Simulation summary

With r²SCAN molecular dynamics, we obtain for a recoiling C atom in cubic SiC (space group F-43m, no. 216) (bonded to 4 Si, 184-atom cell at 0 K, kicked about 3° off [-1-1-1], 3° from pointing at a bonded neighbour, on a line that passes 0.1 Å from the Si atom 1.9 Å ahead, one trajectory after a recoil of 46.9 eV) a kinetic energy of the struck atom (at 24.18 fs) of 6.56 eV, a kinetic energy of the struck atom (at 36.8 fs) of 0.72 eV, a kinetic energy of the struck atom (at 54.84 fs) of 0.15 eV, a kinetic energy of the struck atom (at 81.18 fs) of 0.93 eV, a kinetic energy of the struck atom (at 120.77 fs) of 1.62 eV and a kinetic energy of the struck atom (at 182.19 fs) of 0.87 eV.